Q: What does MEAM (force field) give for Al₂Ti (space group No. 65) (+2.4% [100] uniaxial strain, lateral dimensions fixed)?
A: The softest optical mode frequency at q = 0 (negative if unstable) is 167.5 cm⁻¹.

Task: estimate the rVV10 result for ordered Sn₀.₅Ge₀.₅Se (space group No. 26) (uniaxially strained by -4.5% along [100]).
Answer: softest optical mode frequency at q = 0 (negative if unstable) 29.19 cm⁻¹

Q: What does DFT-PBE give for NiAs-type barium oxide (space group No. 194) (under biaxial strain of +1% in the (0001) plane)?
A: The softest optical mode frequency at q = 0 (negative if unstable) is 71.76 cm⁻¹, the ⟨ε∞⟩ is 4.474, the zero-frequency electronic refractive index (directional average) is 2.115 and the refractive index difference ne − no is 0.048.
When unstrained BaO (Fm-3m) is measured, the electronic permittivity is 4 (square of refractive index). When unstrained BaO (rock-salt, Fm-3m) is measured, the refractive index is 1.98 (at 589 nm).

Task: estimate the PET-OMAD-S (machine-learned potential) result for Nb6BiSb (space group Pm-3).
Answer: softest optical mode frequency at q = 0 (negative if unstable) 93.14 cm⁻¹

Task: estimate the GFN1-xTB (tight binding) result for C₁₁Sn (space group No. 187).
Answer: softest optical mode frequency at q = 0 (negative if unstable) -1080 cm⁻¹

Q: What does DFT-PBEsol give for AlAs₂B (space group No. 160) (using the AlBP₂ cell parameters)?
A: The softest optical mode frequency at q = 0 (negative if unstable) is 55.35 cm⁻¹.

Task: estimate the PET-OMat-S (machine-learned potential) result for hcp zinc (uniaxially strained by -2% along [0001]).
Answer: softest optical mode frequency at q = 0 (negative if unstable) 70.97 cm⁻¹

Task: estimate the DFT-PBEsol result for MnP-type nickel monosilicide.
Answer: softest optical mode frequency at q = 0 (negative if unstable) 156.1 cm⁻¹

Q: What does PET-OMat-S (machine-learned potential) give for ordered Sn₃Sb₀.₅As₁.₅ (space group No. 166)?
A: The softest optical mode frequency at q = 0 (negative if unstable) is 25.45 cm⁻¹.

Task: estimate the rigid-ion Morse (force field) result for ordered Sn₀.₅Si₀.₅O₂ (space group No. 65) (-1.5% biaxial (001) strain at constant perpendicular cell length).
Answer: softest optical mode frequency at q = 0 (negative if unstable) -204.3 cm⁻¹

Task: estimate the DFT-PBEsol result for As₅In₆P (space group No. 156) (under biaxial strain of -1.2% in the (0001) plane).
Answer: softest optical mode frequency at q = 0 (negative if unstable) 27.31 cm⁻¹

Task: estimate the DFT-PBEsol result for cesium hexabromoselenate (space group No. 225) (under biaxial strain of -0.5% in the (001) plane).
Answer: softest optical mode frequency at q = 0 (negative if unstable) 37.27 cm⁻¹, ⟨ε∞⟩ 4.542, zero-frequency electronic refractive index (directional average) 2.131 and refractive index difference ne − no -0.004

Task: estimate the DFT-r2SCAN result for LiNPb (space group No. 131).
Answer: softest optical mode frequency at q = 0 (negative if unstable) -155.1 cm⁻¹

Task: estimate the DFT-PBEsol result for trigonal potassium hexafluorogermanate (uniaxially strained by +1% along [0001]).
Answer: softest optical mode frequency at q = 0 (negative if unstable) 74.72 cm⁻¹, ⟨ε∞⟩ 2.096, zero-frequency electronic refractive index (directional average) 1.448 and refractive index difference ne − no -0.014
Measurements on unstrained K2GeF6 (P-3m1) find a refractive index of 1.383 (single crystal, at 589 nm, in the basal plane).

Q: What does MACE-MPA-0 (machine-learned potential) give for AlCoCuTi (space group No. 47)?
A: The softest optical mode frequency at q = 0 (negative if unstable) is 115.0 cm⁻¹.

Q: What does PET-OMAD-S (machine-learned potential) give for Ag₂KPS₄ (space group No. 121) (using the KAg₂SbS₄ cell parameters)?
A: The softest optical mode frequency at q = 0 (negative if unstable) is 20.78 cm⁻¹.